Sc₅Se₆(10-1) (C2/m), Sc₅Se₆-terminated, with Sc₅Se₆ beneath; r2SCAN meta-GGA; surface energy σ 0.50 J/m^2